First-principles data

Compound & Space group & Method & Computed direct band gap [eV] & Computed energy gap including spin-orbit interaction [eV] & Computed lowest direct energy gap with spin–orbit effects [eV] \\
\hline
monoclinic Ba2ScPaS6 & P2_1/c & DFT-HSE06 & 3.04 & 2.77 & 2.94 \\